We ran a collision-limit estimate on PBE0-D3(BJ) on the gas-phase reaction [In(NMe2)3]2 → 2 In(NMe2)3 (remark: not checked against measurements) and found that its maximum possible log10 k∞ at 200 °C, k∞ in s⁻¹ is -1.2, its maximum possible log10 k∞ at 300 °C, k∞ in s⁻¹ is 2.4 and its maximum possible log10 k∞ at 400 °C, k∞ in s⁻¹ is 4.9.

We ran a collision-limit estimate on r2SCAN-D4//PBE0-D3(BJ) on the gas-phase reaction YCl3(NCMe) → YCl3 + MeCN (NCMe: acetonitrile) (remark: not checked against measurements) and found that its maximum possible log10 k∞ at 200 °C, k∞ in s⁻¹ is 2.6.